β-Ga2O3 in C2/m, Ir on Ga's site, in its lowest form at each charge by HSE (remark: not checked against measurements) → defect relaxation volume in charge state +2 at EF = E_VBM 3.1 Å3, V_rel (q = +2, EF = CBM) 17.9 Å3